{"compound": "GB diffusion of Cl in the Σ5 (310)[001] symmetric tilt GB of fcc Cu", "method": "DFT-r2SCAN", "remark": "this method missed its lab check", "Cl–V pair migration energy along [001] (Cu sites) [eV]": 1.09, "Cl–V pair migration energy along [1-30] (Cu sites) [eV]": 1.35, "Cl interstitial(cy) migration barrier along [001] [eV]": 0.61, "Cl interstitial(cy) migration barrier along [1-30] [eV]": 1.05}